DFT results

rock-salt lithium iodide (110) surface, 8.4 Å film | RPBE | IP 5.87 eV [experimental value: LiI (Fm-3m): ionisation energy 7.3 eV (photoemission threshold)]
Ge2Si (001) surface [#15], 12.9 Å film, hydrogen-capped | HSE06@PBE | IP 4.80 eV